With r2SCAN+rVV10, we obtain for the point defect C_i in zincblende indium phosphide in F-43m (remark: this charge state isn't settled) a nearest-neighbour C–P distance, charge state +2 of 1.60 Å, a nearest-neighbour C–P distance, charge state +1 of 1.65 Å and a nearest-neighbour C–P distance, charge state 0 of 1.70 Å.